Computed values

transition-state theory with Eckart tunneling on r2SCAN-D4//ωB97X-D3(BJ) gives the gas-phase protolysis Ir(EtCp)(cod) + CH3OH → Ir(CH3O)(cod) + EtCpH (EtCpH: 1-ethylcyclopentadiene, cod: 1,5-cyclooctadiene) (remark: the same calculation in ωB97M-V missed its lab check on rates; in ωB97M-V at 300 °C it's limited by the products' separation, so only an upper bound; part of the path wasn't followed, so the barrier may be higher) a log10 k at 100 °C (high-pressure limit, k in cm³ molecule⁻¹ s⁻¹) of -31.3, a log10 k at 200 °C (high-pressure limit, k in cm³ molecule⁻¹ s⁻¹) of -26.2, a log10 k at 300 °C (high-pressure limit, k in cm³ molecule⁻¹ s⁻¹) of -22.9 and a log10 k at 400 °C (high-pressure limit, k in cm³ molecule⁻¹ s⁻¹) of -21.0.

transition-state theory with Eckart tunneling on PW6B95-D3(BJ)//ωB97X-D3(BJ) predicts that the gas-phase reaction HfCpCl3 + Si(NH2)(OSiH3)3 → Hf(NHSi(OSiH3)3)Cl3 + CpH (second reactant: a molecular model of an amino group on oxide; surface modeled: silicon oxynitride) (remark: not checked against measurements; another of the model's groups binds in the highest saddle, which may lie too low) has a log10 k at 100 °C (high-pressure limit, k in cm³ molecule⁻¹ s⁻¹) of -29.3, a log10 k at 200 °C (high-pressure limit, k in cm³ molecule⁻¹ s⁻¹) of -27.1, a log10 k at 300 °C (high-pressure limit, k in cm³ molecule⁻¹ s⁻¹) of -25.6 and a log10 k at 400 °C (high-pressure limit, k in cm³ molecule⁻¹ s⁻¹) of -24.5.

transition-state theory with Eckart tunneling on PBE0-D3(BJ)//ωB97X-D3(BJ) gives the gas-phase reaction RuO4 + SiH(OSiH3)3 → RuO2(OSi(OSiH3)3)(OH) (second reactant: a molecular model of a hydride; surface modeled: silica) (remark: not checked against measurements) a log10 k at 100 °C (high-pressure limit, k in cm³ molecule⁻¹ s⁻¹) of -17.5, a log10 k at 200 °C (high-pressure limit, k in cm³ molecule⁻¹ s⁻¹) of -16.8, a log10 k at 300 °C (high-pressure limit, k in cm³ molecule⁻¹ s⁻¹) of -16.3 and a log10 k at 400 °C (high-pressure limit, k in cm³ molecule⁻¹ s⁻¹) of -15.9.

transition-state theory with Eckart tunneling on PW6B95-D3(BJ)//ωB97X-D3(BJ) gives the protonolysis reaction Al(C2H5)3(g) + CH3OH(g) → Al(C2H5)2(CH3O)(g) + C2H6(g) (remark: the same calculation in ωB97M-V missed its lab check on rates; overstated, as the saddle lies below the reactants) a log10 k at 100 °C (high-pressure limit, k in cm³ molecule⁻¹ s⁻¹) of -12.0, a log10 k at 200 °C (high-pressure limit, k in cm³ molecule⁻¹ s⁻¹) of -12.5, a log10 k at 300 °C (high-pressure limit, k in cm³ molecule⁻¹ s⁻¹) of -12.8 and a log10 k at 400 °C (high-pressure limit, k in cm³ molecule⁻¹ s⁻¹) of -13.0.

transition-state theory with Eckart tunneling on PBE0-D3(BJ)//ωB97X-D3(BJ) predicts that the gas-phase protolysis MoO2I2 + HCl → MoO2ClI + HI (remark: the same calculation in ωB97M-V missed its lab check on rates) has a log10 k at 100 °C (high-pressure limit, k in cm³ molecule⁻¹ s⁻¹) of -20.5, a log10 k at 200 °C (high-pressure limit, k in cm³ molecule⁻¹ s⁻¹) of -18.9, a log10 k at 300 °C (high-pressure limit, k in cm³ molecule⁻¹ s⁻¹) of -17.9 and a log10 k at 400 °C (high-pressure limit, k in cm³ molecule⁻¹ s⁻¹) of -17.1.

transition-state theory with Eckart tunneling on r2SCAN-D4//ωB97X-D3(BJ) predicts that the gas-phase ligand exchange SiHCl3 + AlH3 → SiH2Cl2 + AlH2Cl (remark: not checked against measurements; overstated, as the saddle lies below the reactants) has a log10 k at 100 °C (high-pressure limit, k in cm³ molecule⁻¹ s⁻¹) of -13.4, a log10 k at 200 °C (high-pressure limit, k in cm³ molecule⁻¹ s⁻¹) of -13.4, a log10 k at 300 °C (high-pressure limit, k in cm³ molecule⁻¹ s⁻¹) of -13.4 and a log10 k at 400 °C (high-pressure limit, k in cm³ molecule⁻¹ s⁻¹) of -13.4.

transition-state theory with Eckart tunneling on r2SCAN-D4//ωB97X-D3(BJ) predicts that the gas-phase oxidative addition of Si2H6 to NiCl2 to form Ni(SiH3)2Cl2 (remark: the same calculation in ωB97M-V missed its lab check on rates; spin-contaminated; part of the path wasn't followed, so the barrier may be higher; needs a change of spin, so may be far slower; may be far slower at low pressure; a path in another spin may be far faster) has a base-10 logarithm of the bimolecular rate constant in cm³ molecule⁻¹ s⁻¹ for the singlet path at 100 °C in the high-pressure limit of -13.6, a base-10 logarithm of the bimolecular rate constant in cm³ molecule⁻¹ s⁻¹ for the singlet path at 200 °C in the high-pressure limit of -13.7, a base-10 logarithm of the bimolecular rate constant in cm³ molecule⁻¹ s⁻¹ for the singlet path at 300 °C in the high-pressure limit of -13.7 and a base-10 logarithm of the bimolecular rate constant in cm³ molecule⁻¹ s⁻¹ for the singlet path at 400 °C in the high-pressure limit of -13.7.

transition-state theory with Eckart tunneling on PBE0-D3(BJ)//ωB97X-D3(BJ) gives the reaction of RhH(CO)4 with SiH4 to form Rh(SiH3)(CO)4 and H2 in the gas phase (remark: not checked against measurements) a log10 k at 100 °C (high-pressure limit, k in cm³ molecule⁻¹ s⁻¹) of -40.7, a log10 k at 200 °C (high-pressure limit, k in cm³ molecule⁻¹ s⁻¹) of -34.9, a log10 k at 300 °C (high-pressure limit, k in cm³ molecule⁻¹ s⁻¹) of -31.1 and a log10 k at 400 °C (high-pressure limit, k in cm³ molecule⁻¹ s⁻¹) of -28.4.

transition-state theory with Eckart tunneling on PW6B95-D3(BJ)//ωB97X-D3(BJ) gives the homogeneous gas reaction in which Si(CH3)4 and Si2H6 swap ligands to yield SiH(CH3)3 and CH3SiH2SiH3 (remark: not checked against measurements) a log10 k at 100 °C (high-pressure limit, k in cm³ molecule⁻¹ s⁻¹) of -54.0, a log10 k at 200 °C (high-pressure limit, k in cm³ molecule⁻¹ s⁻¹) of -45.6, a log10 k at 300 °C (high-pressure limit, k in cm³ molecule⁻¹ s⁻¹) of -40.1 and a log10 k at 400 °C (high-pressure limit, k in cm³ molecule⁻¹ s⁻¹) of -36.3.

transition-state theory with Eckart tunneling on CCSD(T)//ωB97X-D3(BJ) predicts that the gas-phase abstraction reaction of MoO2Br2 with CH3 to give MoO2Br and CH3Br (remark: not checked against measurements; its basis overbinds saddles with such heavy atoms, so the barrier is probably too low) has a log10 k at 100 °C (high-pressure limit, k in cm³ molecule⁻¹ s⁻¹) of -20.2, a log10 k at 200 °C (high-pressure limit, k in cm³ molecule⁻¹ s⁻¹) of -18.7, a log10 k at 300 °C (high-pressure limit, k in cm³ molecule⁻¹ s⁻¹) of -17.6 and a log10 k at 400 °C (high-pressure limit, k in cm³ molecule⁻¹ s⁻¹) of -16.9.

transition-state theory with Eckart tunneling on CCSD(T)//ωB97X-D3(BJ) gives the gas-phase reaction SiCl(CH3)3 + cyclo[NHSiH2NHSiH2] → Si(CH3)3(cyclo[NSiH2NHSiH2]) + HCl (second reactant: a molecular model of a silazane ring of two Si; surface modeled: silicon nitride) (remark: not checked against measurements; a structure keeps a stray imaginary mode) a log10 k at 100 °C (high-pressure limit, k in cm³ molecule⁻¹ s⁻¹) of -31.3, a log10 k at 200 °C (high-pressure limit, k in cm³ molecule⁻¹ s⁻¹) of -28.0, a log10 k at 300 °C (high-pressure limit, k in cm³ molecule⁻¹ s⁻¹) of -25.8 and a log10 k at 400 °C (high-pressure limit, k in cm³ molecule⁻¹ s⁻¹) of -24.2.

transition-state theory with Eckart tunneling on ωB97M-V//ωB97X-D3(BJ) predicts that the reaction of IrCl(CO)3 with SiH4 to form Ir(SiH3)(CO)3 and HCl in the gas phase (remark: not checked against measurements) has a log10 k at 100 °C (high-pressure limit, k in cm³ molecule⁻¹ s⁻¹) of -22.6, a log10 k at 200 °C (high-pressure limit, k in cm³ molecule⁻¹ s⁻¹) of -20.6, a log10 k at 300 °C (high-pressure limit, k in cm³ molecule⁻¹ s⁻¹) of -19.2 and a log10 k at 400 °C (high-pressure limit, k in cm³ molecule⁻¹ s⁻¹) of -18.2.

transition-state theory with Eckart tunneling on PBE0-D3(BJ)//ωB97X-D3(BJ) predicts that the gas-phase silylation MoH2Cp2 + Si2H6 → MoH(SiH3)Cp2 + SiH4 (remark: not checked against measurements; a lower saddle may exist) has a log10 k at 100 °C (high-pressure limit, k in cm³ molecule⁻¹ s⁻¹) of -36.4, a log10 k at 200 °C (high-pressure limit, k in cm³ molecule⁻¹ s⁻¹) of -31.8, a log10 k at 300 °C (high-pressure limit, k in cm³ molecule⁻¹ s⁻¹) of -28.7 and a log10 k at 400 °C (high-pressure limit, k in cm³ molecule⁻¹ s⁻¹) of -26.5.

transition-state theory with Eckart tunneling on PBE0-D3(BJ)//ωB97X-D3(BJ) predicts that the gas-phase reaction SiCl(CH3)3 + cyclo[NHSiH2NHSiH2] → Si(CH3)3(NHSiH2NHSiH2Cl) (second reactant: a molecular model of a silazane ring of two Si; surface modeled: silicon nitride) (remark: not checked against measurements; a structure keeps a stray imaginary mode) has a log10 k at 100 °C (high-pressure limit, k in cm³ molecule⁻¹ s⁻¹) of -27.6, a log10 k at 200 °C (high-pressure limit, k in cm³ molecule⁻¹ s⁻¹) of -25.1, a log10 k at 300 °C (high-pressure limit, k in cm³ molecule⁻¹ s⁻¹) of -23.4 and a log10 k at 400 °C (high-pressure limit, k in cm³ molecule⁻¹ s⁻¹) of -22.2.

transition-state theory with Eckart tunneling on CCSD(T)//ωB97X-D3(BJ) predicts that the gas-phase oxidative addition PtCl2(CO)2 + CH4 → PtH(CH3)Cl2(CO)2 (remark: the same calculation in ωB97M-V missed its lab check on rates; may be far slower at low pressure; its basis overbinds saddles with such heavy atoms, so the barrier is probably too low) has a log10 k at 100 °C (high-pressure limit, k in cm³ molecule⁻¹ s⁻¹) of -42.1, a log10 k at 200 °C (high-pressure limit, k in cm³ molecule⁻¹ s⁻¹) of -35.8, a log10 k at 300 °C (high-pressure limit, k in cm³ molecule⁻¹ s⁻¹) of -31.7 and a log10 k at 400 °C (high-pressure limit, k in cm³ molecule⁻¹ s⁻¹) of -28.7.

transition-state theory with Eckart tunneling on r2SCAN-D4//ωB97X-D3(BJ) gives the homogeneous gas reaction in which GeCl4 and AlH3 swap ligands to yield GeHCl3 and AlH2Cl (remark: not checked against measurements; part of the path wasn't followed, so the barrier may be higher; overstated, as the saddle lies below the reactants) a log10 k at 100 °C (high-pressure limit, k in cm³ molecule⁻¹ s⁻¹) of -11.5, a log10 k at 200 °C (high-pressure limit, k in cm³ molecule⁻¹ s⁻¹) of -11.8, a log10 k at 300 °C (high-pressure limit, k in cm³ molecule⁻¹ s⁻¹) of -12.0 and a log10 k at 400 °C (high-pressure limit, k in cm³ molecule⁻¹ s⁻¹) of -12.1.

transition-state theory with Eckart tunneling on PBE0-D3(BJ)//ωB97X-D3(BJ) predicts that the gas-phase insertion TiCpCl3 + SiCl2 → Ti(SiCl3)CpCl2 (remark: the same calculation in ωB97M-V missed its lab check on rates; overstated, as the saddle lies below the reactants; may be far slower at low pressure) has a log10 k at 100 °C (high-pressure limit, k in cm³ molecule⁻¹ s⁻¹) of -13.1, a log10 k at 200 °C (high-pressure limit, k in cm³ molecule⁻¹ s⁻¹) of -13.8, a log10 k at 300 °C (high-pressure limit, k in cm³ molecule⁻¹ s⁻¹) of -14.2 and a log10 k at 400 °C (high-pressure limit, k in cm³ molecule⁻¹ s⁻¹) of -14.5.

transition-state theory with Eckart tunneling on PBE0-D3(BJ)//ωB97X-D3(BJ) gives the gas-phase oxidative addition Rh(C2H4)Cp + H2O → RhH(C2H4)Cp(OH) (remark: the same calculation in ωB97M-V missed its lab check on rates; may be far slower at low pressure) a log10 k at 100 °C (high-pressure limit, k in cm³ molecule⁻¹ s⁻¹) of -18.2, a log10 k at 200 °C (high-pressure limit, k in cm³ molecule⁻¹ s⁻¹) of -17.3, a log10 k at 300 °C (high-pressure limit, k in cm³ molecule⁻¹ s⁻¹) of -16.6 and a log10 k at 400 °C (high-pressure limit, k in cm³ molecule⁻¹ s⁻¹) of -16.1.

transition-state theory with Eckart tunneling on PBE0-D3(BJ)//ωB97X-D3(BJ) predicts that the homogeneous gas reaction in which Hf(CH3O)4 and Si2H6 swap ligands to yield HfH(CH3O)3 and CH3OSiH2SiH3 (remark: not checked against measurements) has a log10 k at 100 °C (high-pressure limit, k in cm³ molecule⁻¹ s⁻¹) of -20.1, a log10 k at 200 °C (high-pressure limit, k in cm³ molecule⁻¹ s⁻¹) of -18.0, a log10 k at 300 °C (high-pressure limit, k in cm³ molecule⁻¹ s⁻¹) of -17.1 and a log10 k at 400 °C (high-pressure limit, k in cm³ molecule⁻¹ s⁻¹) of -16.5.

transition-state theory with Eckart tunneling on PBE0-D3(BJ)//ωB97X-D3(BJ) predicts that the gas-phase ligand exchange SiH2Cl2 + SiH2Cl2 → SiHCl3 + SiH3Cl (remark: not checked against measurements) has a log10 k at 100 °C (high-pressure limit, k in cm³ molecule⁻¹ s⁻¹) of -36.5, a log10 k at 200 °C (high-pressure limit, k in cm³ molecule⁻¹ s⁻¹) of -31.8, a log10 k at 300 °C (high-pressure limit, k in cm³ molecule⁻¹ s⁻¹) of -28.7 and a log10 k at 400 °C (high-pressure limit, k in cm³ molecule⁻¹ s⁻¹) of -26.6.

transition-state theory with Eckart tunneling on PBE0-D3(BJ)//ωB97X-D3(BJ) gives the gas-phase reaction Al(CH3)3 + HOSiH2OSiH2OH → Al(OSiH2OSiH2OH)(CH3)2 + CH4 (second reactant: a molecular model of a pair of neighbouring silanols; surface modeled: silica) (remark: not checked against measurements; a proton relay through the neighboring OH wasn't searched, and can be far lower; overstated, as the saddle lies below the reactants) a log10 k at 100 °C (high-pressure limit, k in cm³ molecule⁻¹ s⁻¹) of -11.8, a log10 k at 200 °C (high-pressure limit, k in cm³ molecule⁻¹ s⁻¹) of -12.7, a log10 k at 300 °C (high-pressure limit, k in cm³ molecule⁻¹ s⁻¹) of -13.2 and a log10 k at 400 °C (high-pressure limit, k in cm³ molecule⁻¹ s⁻¹) of -13.5.

transition-state theory with Eckart tunneling on CCSD(T)//ωB97X-D3(BJ) gives the gas-phase reaction CH3CH2SH + cyclo[OSiH2OSiH2] → CH3CH2SSiH2OSiH2OH (second reactant: a molecular model of a siloxane ring of two Si; surface modeled: silica) (remark: not checked against measurements) a log10 k at 100 °C (high-pressure limit, k in cm³ molecule⁻¹ s⁻¹) of -26.8, a log10 k at 200 °C (high-pressure limit, k in cm³ molecule⁻¹ s⁻¹) of -24.2, a log10 k at 300 °C (high-pressure limit, k in cm³ molecule⁻¹ s⁻¹) of -22.5 and a log10 k at 400 °C (high-pressure limit, k in cm³ molecule⁻¹ s⁻¹) of -21.3.

transition-state theory with Eckart tunneling on PW6B95-D3(BJ)//ωB97X-D3(BJ) predicts that the gas-phase oxygen transfer Ir(acac)(CO) + N2O → IrO(acac)(CO) + N2 (acac: acetylacetonate) (remark: the same calculation in ωB97M-V missed its lab check on rates; needs a change of spin, so may be far slower; strong spin-orbit coupling is left out) has a base-10 logarithm of the bimolecular rate constant in cm³ molecule⁻¹ s⁻¹ for the singlet path at 100 °C in the high-pressure limit of -17.4, a base-10 logarithm of the bimolecular rate constant in cm³ molecule⁻¹ s⁻¹ for the singlet path at 200 °C in the high-pressure limit of -16.7, a base-10 logarithm of the bimolecular rate constant in cm³ molecule⁻¹ s⁻¹ for the singlet path at 300 °C in the high-pressure limit of -16.2 and a base-10 logarithm of the bimolecular rate constant in cm³ molecule⁻¹ s⁻¹ for the singlet path at 400 °C in the high-pressure limit of -15.8.

transition-state theory with Eckart tunneling on PW6B95-D3(BJ)//ωB97X-D3(BJ) predicts that the gas-phase silylation SiH2Cl2 + SiH2Cl2 → SiHCl2SiHCl2 + H2 (remark: not checked against measurements) has a log10 k at 100 °C (high-pressure limit, k in cm³ molecule⁻¹ s⁻¹) of -50.7, a log10 k at 200 °C (high-pressure limit, k in cm³ molecule⁻¹ s⁻¹) of -43.1, a log10 k at 300 °C (high-pressure limit, k in cm³ molecule⁻¹ s⁻¹) of -38.1 and a log10 k at 400 °C (high-pressure limit, k in cm³ molecule⁻¹ s⁻¹) of -34.5.